First-principles data

P on S's site in beta-GaS [P63/mmc] (in the growth that favours it most) was studied in r2SCAN+rVV10 with HSE06 band edges, where its formation energy ΔEf with the Fermi level at the center of the bandgap equals 0.90 eV.